Q: What does r2SCAN+rVV10 give for Br2ClF [P21/m]?
A: The V/N is 25.2 Å^3/atom.

Task: estimate the r2SCAN+rVV10 result for PNS2 [C2].
Answer: V/N 18.9 Å^3/atom